First-principles data

formula	case	method	remark	result
polar Pca2₁ Hf₀.₇₅Zr₀.₂₅O₂ containing Sc on 12.5% of cation sites together with compensating O-site vacancies on 3.12% of O sites	σ = 0, Hf₂₁Zr₇Sc₄O₆₂ SQS (one configuration), monodomain, direction 1 = longest axis, direction 3 = +P defined from the fluorite structure	r2SCAN meta-GGA	not checked against measurements; functionals disagree widely	piezoelectric constant d33 -0.4 pm/V; piezoelectric constant d33,f of a clamped film (along c) -1.39 pm/V
polar orthorhombic (Pca21) Hf0.25Zr0.75O2 with Y on 6.25% of the cation sites and compensating vacancies on 1.56% of the O sites	stress-free, one quasi-random Zr23Hf7Y2O63 cell, single domain, axis 1 the long one and 3 along the polarization as counted from fluorite	DFT (PBEsol)	not checked against measurements	piezoelectric constant d33 -2.3 pm/V; piezoelectric constant d31 -1.4 pm/V; piezoelectric constant d32 -3.0 pm/V; piezoelectric constant d15 -2.4 pm/V; piezoelectric constant d24 9.1 pm/V; piezoelectric constant d33,f of a clamped film (along c) -3.78 pm/V
polar o-ZrO₂ co-doped with cation-site Sc (6.25%) and anion-site Cl (3.12%)	σ = 0, Zr₃₀Sc₂O₆₂Cl₂ SQS (one configuration), monodomain, direction 1 = longest axis, direction 3 = +P defined from the fluorite structure	r2SCAN meta-GGA	not checked against measurements	piezoelectric constant d33 -3.0 pm/V; piezoelectric constant d31 -4.9 pm/V; piezoelectric constant d32 -3.2 pm/V; piezoelectric constant d15 -5.1 pm/V; piezoelectric constant d24 8.1 pm/V; piezoelectric constant d33,f of a clamped film (along c) -5.16 pm/V
Ga–Sc co-doped polar o-phase Hf₀.₅Zr₀.₅O₂ (Pca2_1) with Ga on 3.12% and Sc on 3.12% of cation sites, compensated by vacancies on 1.56% of O sites	σ = 0, Hf₁₅Zr₁₅GaScO₆₃ SQS (one configuration), monodomain, direction 1 = longest axis, direction 3 = +P defined from the fluorite structure	DFT (PBEsol)	not checked against measurements	piezoelectric constant d33 -1.8 pm/V; piezoelectric constant d31 -2.4 pm/V; piezoelectric constant d32 -2.3 pm/V; piezoelectric constant d15 -2.8 pm/V; piezoelectric constant d24 10.3 pm/V; piezoelectric constant d33,f of a clamped film (along c) -3.26 pm/V
polar Pca2₁ Hf₀.₇₅Zr₀.₂₅O₂ containing Gd on 6.25% of cation sites together with compensating O-site vacancies on 1.56% of O sites	σ = 0, Hf₂₃Zr₇Gd₂O₆₃ SQS (one configuration), monodomain, direction 1 = longest axis, direction 3 = +P defined from the fluorite structure	HSE06 hybrid DFT	not checked against measurements	piezoelectric constant d33 -1.7 pm/V; piezoelectric constant d31 -3.4 pm/V; piezoelectric constant d32 -1.9 pm/V; piezoelectric constant d15 -3.6 pm/V; piezoelectric constant d24 6.0 pm/V; piezoelectric constant d33,f of a clamped film (along c) -3.22 pm/V
Pca2₁ Hf₀.₅Zr₀.₅O₂ with Y on 3.12% and P on 3.12% of the cation sites	σ = 0, Hf₁₅Zr₁₅YPO₆₄ SQS (one configuration), monodomain, direction 1 = longest axis, direction 3 = +P defined from the fluorite structure	r2SCAN+rVV10	not checked against measurements	piezoelectric constant d33 -1.9 pm/V; piezoelectric constant d31 -3.1 pm/V; piezoelectric constant d32 -2.4 pm/V; piezoelectric constant d15 -2.2 pm/V; piezoelectric constant d24 7.9 pm/V; piezoelectric constant d33,f of a clamped film (along c) -3.73 pm/V
wurtzite AlN with Fe on 8.33% of the cation sites	stress-free, one quasi-random Al44Fe4N48 cell, single domain	r2SCAN meta-GGA	the same calculation in r2SCAN+rVV10 missed its lab check	piezoelectric constant d33 5.0 pm/V; piezoelectric constant d31 -2.1 pm/V; piezoelectric constant d15 -2.3 pm/V; piezoelectric constant d33,f of a clamped film (along c) 3.79 pm/V
polar orthorhombic (Pca21) HfO2 with Al on 6.25% of the cation sites and Mo on 3.12% of the cation sites	stress-free, one quasi-random Hf29Al2MoO64 cell, single domain, axis 1 the long one and 3 along the polarization as counted from fluorite	DFT (PBEsol)	not checked against measurements; uncertain, as one strain is very soft	piezoelectric constant d33 -2.3 pm/V; piezoelectric constant d31 -6.9 pm/V; piezoelectric constant d32 -2.0 pm/V; piezoelectric constant d15 -6.1 pm/V; piezoelectric constant d24 8.7 pm/V
Pca2₁ ZrO₂ with Ba on 6.25% and Ta on 12.5% of the cation sites	σ = 0, Zr₂₆Ta₄Ba₂O₆₄ SQS (one configuration), monodomain, direction 1 = longest axis, direction 3 = +P defined from the fluorite structure	DFT (PBEsol)	not checked against measurements	piezoelectric constant d33 -2.3 pm/V; piezoelectric constant d31 -4.7 pm/V; piezoelectric constant d32 -4.7 pm/V; piezoelectric constant d15 -4.3 pm/V; piezoelectric constant d24 8.1 pm/V; piezoelectric constant d33,f of a clamped film (along c) -5.29 pm/V
polar orthorhombic (space group No. 29) ZrO₂ with Sr on 3.12% of cation sites, compensating V_O on 1.56% and uncompensated V_O on 1.56% of O sites	σ = 0, Zr₃₁SrO₆₂ SQS (one configuration), monodomain, direction 1 = longest axis, direction 3 = +P defined from the fluorite structure	r2SCAN meta-GGA	not checked against measurements	piezoelectric constant d33 -2.3 pm/V; piezoelectric constant d31 -2.5 pm/V; piezoelectric constant d32 -3.3 pm/V; piezoelectric constant d15 -3.1 pm/V; piezoelectric constant d24 8.5 pm/V; piezoelectric constant d33,f of a clamped film (along c) -4.15 pm/V
polar orthorhombic (space group No. 29) Hf₀.₅Zr₀.₅O₂ with Sr on 3.12% of cation sites, compensating V_O on 1.56% and uncompensated V_O on 1.56% of O sites	σ = 0, Zr₁₆Hf₁₅SrO₆₂ SQS (one configuration), monodomain, direction 1 = longest axis, direction 3 = +P defined from the fluorite structure	r2SCAN+rVV10	not checked against measurements	piezoelectric constant d33 -1.8 pm/V; piezoelectric constant d31 -1.2 pm/V; piezoelectric constant d32 -2.2 pm/V; piezoelectric constant d15 0.2 pm/V; piezoelectric constant d24 8.9 pm/V; piezoelectric constant d33,f of a clamped film (along c) -2.92 pm/V
Pca2₁ HfO₂ with Al on 3.12% and P on 3.12% of the cation sites	σ = 0, Hf₃₀AlPO₆₄ SQS (one configuration), monodomain, direction 1 = longest axis, direction 3 = +P defined from the fluorite structure	r2SCAN+rVV10	not checked against measurements; a more distorted form of the stress-free polar phase is lower	piezoelectric constant d33 -1.6 pm/V; piezoelectric constant d31 -5.1 pm/V; piezoelectric constant d32 -2.2 pm/V; piezoelectric constant d15 -4.0 pm/V; piezoelectric constant d24 8.5 pm/V; piezoelectric constant d33,f of a clamped film (along c) -3.78 pm/V